Simulation summary

[r2SCAN+rVV10] Ag2HgSnTe2S2 [Fmm2]: imaginary part of the interband dielectric function at 3 eV = 5.1, imaginary part of the interband dielectric function at 5 eV = 7.1
[r2SCAN+rVV10] LaSnSe [I4/mmm], 119Sn Mössbauer resonance: isomeric shift of Sn referred to CaSnO3 or SnO2 = 2.15 mm/s, ΔE_Q(Sn) = 1.84 mm/s, principal component of the electric field gradient at the tin site = -21.8 ×10²¹ V/m², tin electric field gradient (EFG) asymmetry parameter = 0.36